Computed values

1. O–Si⁴⁺–O hop of S around site 112 (∠Si–O–Si = 148° and 144°) in a-SiO2 with one VO: DFT-HSE06 ΔE of the hop 0.01 eV
2. Se–Si¹⁺–O hop of As at Si(110)/SiO2 (interface model A, substitutional Se at the Si⁰ site, strain ε = -1.2%, entry 27, r(Si–Si) = 2.33 Å, θ(Si–O–Si) = 143°): r²SCAN (CP2K, relaxed, arrangements: 3, force limit: 0.015, spin orbit: False) activation energy for migration 1.98 eV
3. Σ17(410) GB of Cu doped with S on the compact Cu site and containing a monovacancy at the spacious site: r²SCAN (our DFT code, on a learned potential's structure) specific GB resistivity γ 0.758 fΩ m²
4. Σ19(116) grain boundary in molybdenum with interstitial carbon at site 3 and with sulfur and oxygen replacing the host atoms at the spacious and compressed sites respectively: PET-MAD (a learned potential, grain ang: 15, relaxed ang: 10) GB segregation energy E_seg per defect -1.29 eV, interfacial energy of the grain boundary -0.16 J/m², GB expansion eGB 1.15 Å
5. Ru (11-21) grain boundary with S at interstitial site 1 and O at interstitial site 3: LDA (CP2K, on a learned potential's structure) specific GB resistivity γ 0.987 fΩ m²
6. H2(H3SiO)Si-OSiH3: CCSD(T) (Psi4, jul-cc-pV(D+d)Z) energy of reaction with the CF radical -2.135 eV
7. Ge migration along Si³⁺–O–Si⁴⁺ at the Si(110)/SiO2 interface (model D, across bridge 28, Si–O–Si angle 158°): HSE06 (CP2K, on relaxed structures, arrangements: 3) ΔE of the hop -0.180 eV
8. As for Si in plane 1 (site 1, with 1 Ti, 1 Ge and 2 Si as neighbours) at a contact of amorphous Ti0.50(Si,Ge)0.50 on Si0.5Ge0.5, sample 3: HSE06 + spin-orbit coupling energy of segregation from the bulk -1.40 eV, electron barrier height shift -0.063 eV